Simulation summary

When AgS2O6F2 (space group P2_1/c, monoclinic) is calculated with hybrid DFT (HSE06), the electronic permittivity is 2.88, the refractive index is 1.70, the birefringence is 0.210, the reflectance below the gap is 0.067 and the electronic polarisability is 15.2 Å³ per formula unit.
We ran hybrid DFT (HSE06) on MnCaBaTe3 (space group Cmcm, orthorhombic) and found that its electronic permittivity is 6.17, its refractive index is 2.48, its birefringence is 0.066, its reflectance below the gap is 0.182 and its electronic polarisability is 30.2 Å³ per formula unit.
We ran DFT (r2SCAN) on Pb2O(CO3) (space group P212121) and found that its electronic permittivity is 4.08, its ionic permittivity is 13.8, its refractive index is 2.02, its birefringence is 0.172, its reflectance below the gap is 0.114 and its electronic polarisability is 13.6 Å³ per formula unit.
We ran hybrid DFT (HSE06) on Mn3Si2Te6 (space group P-31c, trigonal) and found that its electronic permittivity is 9.53, its refractive index is 3.09, its birefringence is 0.323, its reflectance below the gap is 0.261 and its electronic polarisability is 53.1 Å³ per formula unit.
When BeGeN2 (space group Pna2_1, orthorhombic) is calculated with hybrid DFT (HSE06), the electronic permittivity is 4.79, the refractive index is 2.19, the birefringence is 0.049, the reflectance below the gap is 0.139 and the electronic polarisability is 4.90 Å³ per formula unit.
We ran r²SCAN+U and HSE06 on La2MnTiO6 (space group P21/c) and found that its electronic permittivity is 4.81, its ionic permittivity is 30.5, its refractive index is 2.19, its birefringence is 0.029, its reflectance below the gap is 0.140 and its electronic polarisability is 17.1 Å³ per formula unit.
When CaAgTeF (space group P4/nmm) is calculated with hybrid DFT (HSE06), the electronic permittivity is 5.85, the refractive index is 2.42, the birefringence is 0.264, the reflectance below the gap is 0.172 and the electronic polarisability is 12.3 Å³ per formula unit.
We ran hybrid DFT (HSE06) on Al2BiLaO6 (space group Imm2, orthorhombic) and found that its electronic permittivity is 4.74, its refractive index is 2.18, its birefringence is 0.037, its reflectance below the gap is 0.137 and its electronic polarisability is 14.6 Å³ per formula unit.
We ran hybrid DFT (HSE06) on Bi2Ba2O7 (space group Imma, orthorhombic) and found that its electronic permittivity is 4.70, its refractive index is 2.17, its birefringence is 0.044, its reflectance below the gap is 0.136 and its electronic polarisability is 23.8 Å³ per formula unit.
When RbMgAsO4·6H2O (space group Pmn2_1, orthorhombic) is calculated with hybrid DFT (HSE06), the electronic permittivity is 2.27, the refractive index is 1.51, the birefringence is 0.002, the reflectance below the gap is 0.041 and the electronic polarisability is 17.1 Å³ per formula unit.
We ran hybrid DFT (HSE06) on SrAs (space group P-6m2, hexagonal) and found that its electronic permittivity is 7.92, its refractive index is 2.81, its birefringence is 1.046, its reflectance below the gap is 0.226 and its electronic polarisability is 10.2 Å³ per formula unit.
When NbLiO3 (space group C2/c, monoclinic) is calculated with hybrid DFT (HSE06), the electronic permittivity is 3.77, the refractive index is 1.94, the birefringence is 0.361, the reflectance below the gap is 0.103 and the electronic polarisability is 6.89 Å³ per formula unit. When NbLiO3 (R3c) is measured, the electronic permittivity is 4.5 (single crystal, at 1060 nm, square of refractive index at 1.06 um), the refractive index is 2.2 (at 1060 nm, 298 K) and the size of the birefringence is 0.09 (single crystal, at 589 nm).
We ran r²SCAN and r²SCAN+rVV10 on ZnBa2SbP (space group P2_1/m, monoclinic) and found that its electronic permittivity is 9.29, its ionic permittivity is 8.70, its refractive index is 3.05, its birefringence is 0.709, its reflectance below the gap is 0.256 and its electronic polarisability is 29.4 Å³ per formula unit.
We ran DFT (r2SCAN) on Pm2O3 (space group P-3m1) and found that its electronic permittivity is 4.36, its ionic permittivity is 15.7, its refractive index is 2.09, its birefringence is 0.037, its reflectance below the gap is 0.124 and its electronic polarisability is 9.49 Å³ per formula unit.
When RbPO3 (space group Pnma, orthorhombic) is calculated with hybrid DFT (HSE06), the electronic permittivity is 2.18, the refractive index is 1.48, the birefringence is 0.018, the reflectance below the gap is 0.037 and the electronic polarisability is 5.96 Å³ per formula unit.
When elpasolite Cs2NaBiF6 (space group Fm-3m) is calculated with hybrid DFT (HSE06), the electronic permittivity is 2.35, the refractive index is 1.53, the birefringence is 0.000, the reflectance below the gap is 0.044 and the electronic polarisability is 14.2 Å³ per formula unit.
We ran hybrid DFT (HSE06) on In2Na2SiS6 (space group Cc, monoclinic) and found that its electronic permittivity is 4.06, its refractive index is 2.01, its birefringence is 0.169, its reflectance below the gap is 0.113 and its electronic polarisability is 33.5 Å³ per formula unit.
When Gd2O2Se (space group P-3m1, trigonal) is calculated with r²SCAN and HSE06, the electronic permittivity is 5.05, the ionic permittivity is 9.03, the refractive index is 2.25, the birefringence is 0.006, the reflectance below the gap is 0.148 and the electronic polarisability is 12.4 Å³ per formula unit.
When AgNbO3 (space group Pm-3m) is calculated with DFT (r2SCAN) (remark: has imaginary modes), the electronic permittivity is 6.75, the refractive index is 2.60, the birefringence is 0.000, the reflectance below the gap is 0.197, the electronic polarisability is 9.75 Å³ per formula unit and the highest polar longitudinal frequency is 800 cm-1.
When Ca4Zn3F14 (space group P-62m) is calculated with DFT (r2SCAN) (remark: has imaginary modes), the electronic permittivity is 2.37, the ionic permittivity is 11.8, the refractive index is 1.54, the birefringence is 0.010, the reflectance below the gap is 0.045 and the electronic polarisability is 18.7 Å³ per formula unit.
We ran hybrid DFT (HSE06) on Zr3Sc4O12 (space group P1, triclinic) and found that its electronic permittivity is 4.27, its refractive index is 2.07, its birefringence is 0.031, its reflectance below the gap is 0.121 and its electronic polarisability is 27.8 Å³ per formula unit.
When Mg2AsPO7 (space group Cm, monoclinic) is calculated with hybrid DFT (HSE06), the electronic permittivity is 2.74, the refractive index is 1.65, the birefringence is 0.040, the reflectance below the gap is 0.061 and the electronic polarisability is 10.8 Å³ per formula unit.
We ran r²SCAN and HSE06 on Cd2Os2O7 (space group Fd-3m) and found that its electronic permittivity is 8.21, its ionic permittivity is 14.9, its refractive index is 2.87, its birefringence is 0.000, its reflectance below the gap is 0.233 and its electronic polarisability is 22.3 Å³ per formula unit.
When BaSb (space group P-62m, hexagonal) is calculated with r²SCAN and r²SCAN+rVV10, the electronic permittivity is 8.31, the ionic permittivity is 4.23, the refractive index is 2.88, the birefringence is 0.868, the reflectance below the gap is 0.235 and the electronic polarisability is 14.5 Å³ per formula unit.